* Ru2CTe in #31: LAK computed E_gap 0.00 eV
* cuprite (Cu2O): LDA computed E_gap 0.58 eV; vs lab value: band gap 2.2 eV (cuprite)
* Ga3Al2N2As3 in #160: HSE06 computed E_gap 0.00 eV
* ordered Hf0.25Ti0.75O2 in #6, -2% (001) biaxial strain: RPBE computed E_gap 3.23 eV
* HfNb4N5 in Immm, at 15 GPa: r²SCAN+rVV10 computed E_gap 0.00 eV
* MgP2TiS6, sheet: r2SCAN (remark: not the ground state) computed E_gap 0.64 eV
* VNbN in #156: r²SCAN+D3(BJ)-ATM+SOC computed E_gap 0.00 eV
* tetragonal PbTiO3 in P4mm: GW (G0W0 from PBE) computed E_gap 3.27 eV
* RbAgIn2Br8 in #2: PBEsol computed E_gap 0.75 eV
* YScInN3 in #107, -3% (100) biaxial strain: SCAN computed E_gap 0.88 eV
* Mo4Te3 in #166: PBE+D3(BJ) computed E_gap 0.00 eV
* ordered Ge2.5Si0.5N4 in #6, [001] axis strained uniaxially by -1%: PBEsol+D3(BJ) computed E_gap 2.25 eV